the Hg-Zn compound HgZn₅ (P-62m) was studied in MS1, where its average DOS within approximately ±0.2 eV of the Fermi level equals 0.291 states/eV per atom.
Within HSE06+D3, TeAsBr (C2/m) (on the lattice of TeAsI) is found to have an electron band mass of 0.32 mₑ.
Within DFT (r2SCAN), ordered K₂LiAl₀.₅Ga₀.₅P₂ (I222) (at 4 GPa) is found to have an electron band mass of 0.75 mₑ.
Within rVV10, C₄Cl₃CoO₄Ge (R3) (at 1 GPa) is found to have a mean atomic volume of 18 Å3/atom.
C₁₂H₄I₄O₂S₄ (P-1) (biaxially strained by -1% in the (100) plane) was studied in r2SCAN+rVV10, where its strain-induced change in total energy equals 0.366 meV per atom and its half-trace of the in-plane stress tensor (compression negative) equals -0.326 GPa.
the cesium potassium sodium antimonide CsKNaSb (P-3m1) was studied in DFT (LDA), where its mean atomic volume equals 38 Å3/atom.
Within DFT (LDA), cubic perovskite AgNiF₃ is found to have a magnetic moment of 0.0 μB/atom.
MnBAsO (Pmc2₁) was studied in hybrid DFT (HSE06), where its maximum site-projected spin moment equals 4.134 Bohr magnetons.
In3Al2BP6 (P3m1) was studied in hybrid DFT (HSE06), where its theoretical minimum direct band gap equals 0.595 eV and its hole eff. mass (directional harmonic avg.) equals 0.291 mₑ.
Mg₅HgS₄Se₂ (P3m1) (-4.5% (11-20) biaxial strain, out-of-plane dimension fixed) was studied in DFT (r2SCAN), where its E_onset (α = 10 μm⁻¹) equals 3.850 eV, its optical reflectance for 589 nm light equals 17.06 %, its n at 589 nm equals 2.380, its imaginary part of the refractive index at 589 nm equals 0.234, its n at 193 nm equals 3.031 and its imaginary part of the refractive index at 193 nm equals 1.387.
Within DFT-PBEsol, NaFeAlH6 (P312) (remark: doubtful) is found to have a hole eff. mass (directional harmonic avg.) of 7.487 mₑ.
the barium ruthenium oxide Ba₂Ru₃O₈ (C2/m) (-3.6% (001) biaxial strain, out-of-plane dimension fixed) was studied in DFT (r2SCAN), where its average DOS within approximately ±0.4 eV of the Fermi level equals 0.604 states/eV per atom, its strain-induced change in total energy equals 31.47 meV per atom and its half-trace of the in-plane stress tensor (compression negative) equals -9.534 GPa.